Calculated properties

| crystal | space group | case | functional | result | measured |
|---|---|---|---|---|---|
| Cd$_5$Be$_3$Se$_6$Te$_2$ | R3m, #160 | - | DFT (r2SCAN) | calculated density 5.299 g/cm³; ⟨d$_{NN}$⟩ 2.482 Å; a-axis lattice constant 4.137 Å; lattice constant c 83.61 Å; average Be-site bond length (4 nearest neighbors) 2.419 Å | - |
| calcium zirconium oxide | R$\bar{3}$c, #167 | - | hybrid DFT (HSE06) | calculated density 4.535 g/cm³; ⟨d$_{NN}$⟩ 2.132 Å; a-axis lattice constant 5.699 Å; lattice constant c 14.01 Å; average Ca-site bond length (3 nearest neighbors) 2.309 Å | CaZrO3 (perovskite type, Pnma): density 4.621 g/cm³ (X-ray cell volume) |
| Zr$_2$CoAs$_2$ | P6$_3$/mmc, #194 | - | DFT (r2SCAN) | calculated density 7.454 g/cm³; ⟨d$_{NN}$⟩ 2.562 Å; a-axis lattice constant 3.996 Å; lattice constant c 12.61 Å; average Co-site bond length (3 nearest neighbors) 2.307 Å | - |
| VSnPtSe$_6$ | Cm, #8 | ferromagnetic (010) planes stacked antiferromagnetically | rVV10 | calculated density 6.600 g/cm³; ⟨d$_{NN}$⟩ 2.576 Å | - |